BLYP predicts that cubic perovskite CdCsCl₃ (+1.5% isotropic strain within the (001) plane) has an E_strain of 2.235 meV atom⁻¹ and a mean in-plane stress (negative in compression) of 0.716 GPa.